orthorhombic C2A (No. 46) by r2SCAN, of the electrons alone, at long wavelengths => optical birefringence 0.011, refr. index 1.792
MgZn7Se8 (F-43m) by r2SCANh, of the electrons alone, at long wavelengths => optical birefringence 0.000, refr. index 2.404
monoclinic YBeTaO5 (yttrium beryllium tantalum oxide) (No. 15) by r2SCANh, of the electrons alone, at long wavelengths => optical birefringence 0.083, refr. index 1.998
rhombohedral strontium dithionate (No. 166) by r2SCAN, of the electrons alone, at long wavelengths => optical birefringence 0.103, refr. index 1.644
graftonite ferrous orthophosphate (No. 14) by HSE06, on the structure from r2SCAN+U, of the electrons alone, at long wavelengths => optical birefringence 0.015, refr. index 1.747; vs measured: Fe3(PO4)2 (sarcopside, P21/c): refractive index = 1.73 (at 589 nm, greatest principal value, natural mineral)
orthorhombic silver tetrathioarsenate (No. 31) by r2SCANh, of the electrons alone, at long wavelengths => optical birefringence 0.061, refr. index 2.545
Hf3O3N2 (Cmcm) by r2SCANh, of the electrons alone, at long wavelengths => optical birefringence 0.188, refr. index 2.181
monoclinic Hg5Zn7S12 (mercury zinc sulfide) (No. 5) by r2SCANh, of the electrons alone, at long wavelengths => optical birefringence 0.025, refr. index 2.494
calcite lutetium orthoborate (No. 167) by r2SCAN, of the electrons alone, at long wavelengths => optical birefringence 0.079, refr. index 1.804
Ba4HfTi3O12 (R3m) by r2SCAN, of the electrons alone, at long wavelengths => optical birefringence 0.036, refr. index 2.305
SrThP2 (R-3m) by r2SCAN, of the electrons alone, at long wavelengths => optical birefringence 0.355, refr. index 3.267
triclinic Zn4Si8O17(BO3)2 (No. 1) by r2SCAN, of the electrons alone, at long wavelengths => optical birefringence 0.047, refr. index 1.553
Ba3Zn7O10 (Pnnm) by r2SCAN, of the electrons alone, at long wavelengths => optical birefringence 0.027, refr. index 2.057
CaTa2O6 (P-31m) by r2SCAN, of the electrons alone, at long wavelengths => optical birefringence 0.332, refr. index 1.993
hexagonal lutetium orthophosphate (No. 180) by r2SCAN, of the electrons alone, at long wavelengths => optical birefringence 0.082, refr. index 1.676; vs measured: LuPO4 (I41/amd): refractive index = 1.855 (at 589 nm, along c)
monoclinic ordered Sc0.125Al0.875N (No. 6) by r2SCAN, of the electrons alone, at long wavelengths => optical birefringence 0.011, refr. index 2.140